DFT results

crystal  system  functional  remark  result
a parallel bilayer of InSe in AbbA BccB stacking  under a vertical pressure of 2 GPa, sites lettered from the bottom, anions in capitals  DFT (LDA)  not checked against measurements  vertical separation between the closest atomic planes of neighboring layers 2.624 angstrom; electrostatic potential step Δφ across the slab (vacuum above minus below) -21.2 mV; interlayer shear mode frequency in the rigid-layer approximation 20.5 cm^-1; interlayer breathing mode frequency in the rigid-layer approximation 35.7 cm^-1; change in average atomic-site electrostatic potential from the bottom layer to the top layer -23.2 mV
antiparallel-stacked PtSe2 bilayer in the AbC AcB configuration  under a normal load of 8 GPa, stacking sequence read from the bottom, uppercase = anion  r2SCAN+rVV10  not checked against measurements  vertical separation between the closest atomic planes of neighboring layers 2.398 angstrom; electrostatic potential step Δφ across the slab (vacuum above minus below) 155.7 mV; interlayer shear mode frequency in the rigid-layer approximation 29.9 cm^-1; interlayer breathing mode frequency in the rigid-layer approximation 54.2 cm^-1; change in average atomic-site electrostatic potential from the bottom layer to the top layer 137.1 mV; interlayer charge transfer (electrons moved from the lower to the upper layer) -8.12 ×10¹² cm⁻²
bilayer of WSSe (Se-W-S from the bottom) on MoSSe (S-Mo-Se from the bottom) in AbA BaB stacking  stacking notation starts at the bottom, capitals mark anions, common in-plane lattice imposed on the layers  optB86b-vdW  not checked against measurements; sensitive to the choice of valence shells  vertical separation between the closest atomic planes of neighboring layers 3.207 angstrom
antiparallel-stacked HfSe2 bilayer in the AbC AcB configuration  under a normal load of 4 GPa, stacking sequence read from the bottom, uppercase = anion  optB86b-vdW  not checked against measurements; sensitive to the choice of valence shells  vertical separation between the closest atomic planes of neighboring layers 2.750 angstrom
bilayer of GaSe-type In2SSe (Se-In-In-S from the bottom) on InSe in AbbA BaaB stacking  stacking notation starts at the bottom, capitals mark anions, common in-plane lattice imposed on the layers  rev-vdW-DF2  not checked against measurements; sensitive to the choice of valence shells  vertical separation between the closest atomic planes of neighboring layers 3.083 angstrom
antiparallel-stacked HfS2 bilayer in the AbC AcB configuration  -2% in-plane biaxial strain, sites labeled bottom to top, uppercase for anions and lowercase for cations  r2SCAN+rVV10  not checked against measurements  vertical separation between the closest atomic planes of neighboring layers 3.092 angstrom; electrostatic potential step Δφ across the slab (vacuum above minus below) 48.6 mV; interlayer shear mode frequency in the rigid-layer approximation 13.3 cm^-1; interlayer breathing mode frequency in the rigid-layer approximation 30.7 cm^-1; change in average atomic-site electrostatic potential from the bottom layer to the top layer 39.9 mV; interlayer charge transfer (electrons moved from the lower to the upper layer) -1.14 ×10¹² cm⁻²
parallel-stacked SnSe2 (top)/HfSe2 (bottom) bilayer in the AbC AbC configuration  stacking notation starts at the bottom, capitals mark anions, common in-plane lattice imposed on the layers  optB86b-vdW  not checked against measurements; sensitive to the choice of valence shells  vertical separation between the closest atomic planes of neighboring layers 3.024 angstrom
antiparallel bilayer of CdI2-type ZnCl2 on H-MoTe2 in AbA BaC stacking  stacking notation starts at the bottom, capitals mark anions, common in-plane lattice imposed on the layers  r2SCAN+rVV10  not checked against measurements  vertical separation between the closest atomic planes of neighboring layers 3.429 angstrom; electrostatic potential step Δφ across the slab (vacuum above minus below) 127.6 mV; interlayer shear mode frequency in the rigid-layer approximation 15.3 cm^-1; interlayer breathing mode frequency in the rigid-layer approximation 30.2 cm^-1; interlayer charge transfer (electrons moved from the lower to the upper layer) -2.73 ×10¹² cm⁻²